First-principles data

| crystal | symmetry | theory | result |
|---|---|---|---|
| Pt4LaBa5 | C2/m, no. 12 | DFT (r2SCAN) | electrons per atom (filled shells, Pt 5d) 9.4; band centre from the Fermi level (filled shells, Pt 5d) -2.93 eV |
| Co8La3CaP8 | P4/mmm, no. 123 | DFT (r2SCAN) | band centre from the Fermi level (filled shells, P 3p) -4.54 eV |
| Al2Pd8Ge | Immm, no. 71 | DFT (r2SCAN) | absorption of a small sphere in water (400 to 700 nm) 19 μm²/μm³; absorption of a small sphere in water (700 to 1350 nm) 4.5 μm²/μm³ |
| GaIn2Y5 | Pbam, no. 55 | DFT (r2SCAN) | mean Bader basin volume (Y) 19.8 Å³; mean Bader basin volume (In) 41.8 Å³; mean Bader basin volume (Ga) 38.1 Å³ |